Computed values

| Crystal | Space group | System | Functional | Remark | Surface energy γ [J m⁻²] |
|---|---|---|---|---|---|
| WRh5 | Amm2 | (010) surface, 6.8 Å film | DFT-PBEsol | - | 3.1 |
| HfNbTi3C5 | I4mm | (110) surface, 4.4 Å film | DFT-PBEsol | - | 2.0 |
| AlIn3Sb4 (11-20) surface | P3m1 | 9.1 Å film | MS-B86bl | doubtful: it includes the strain energy of another functional's geometry | 0.3 |
| Al4MoTi (001) surface | Imma | 12.1 Å film | DFT (LDA) | doubtful: it includes the strain energy of another functional's geometry | 1.9 |